crystal & functional & remark & result \\
\hline
a-Ti$_{12.7}$Al$_{12}$Hf$_{10.6}$O$_{64.7}$ & DFT-r2SCAN & a learned potential made the glass & zero-frequency dielectric constant 17.1 \\
a-La$_{21}$Zr$_{12.4}$Sc$_{4.1}$O$_{62.5}$ & r2SCAN+rVV10 & a learned potential made the glass & material density 5.737 g/cm^3; Young's modulus 98.9 GPa; mean cationic coordination number ⟨CN⟩ 6.44; mean bond distance 2.333 angstrom; energy of formation -3.71 eV per atom \\
Ta$_{2}$O$_{5}$-La$_{2}$O$_{3}$-HfO$_{2}$ glass (molar ratio 48.3:21.2:30.5) & r2SCAN+rVV10 & a learned potential made the glass & material density 7.626 g/cm^3; Young's modulus 86.0 GPa; mean cationic coordination number ⟨CN⟩ 6.27; mean bond distance 2.162 angstrom; energy of formation -3.35 eV per atom \\
a-Hf$_{21.3}$Mg$_{11.4}$La$_{5.3}$O$_{62}$ & r2SCAN with HSE06's shift & a learned potential made the glass & calculated optical band gap E$_{g}$ from the Tauc plot 5.49 eV; refractive index (633 nm) 1.992 \\
amorphous Ge34Sb27Se39 & DFT-r2SCAN & a learned potential made the glass & zero-frequency dielectric constant 25.6 \\
a-Si$_{21.2}$Ta$_{10.4}$O$_{68.4}$ & DFT-r2SCAN & a learned potential made the glass & ΔE$_{f}$ -2.926 eV per atom \\
a-Si$_{17.7}$Al$_{12.8}$Ti$_{5}$O$_{64.5}$ & DFT-r2SCAN & a learned potential made the glass & zero-frequency dielectric constant 6.44 \\
iron-cobalt-boron metallic glass (39 at.% Fe, 28 at.% Co and 33 at.% B) & DFT-r2SCAN & a learned potential made the glass & material density 7.419 g/cm^3; mean coordination 11.8; mean bond distance 2.367 angstrom; energy of formation -0.0328 eV per atom \\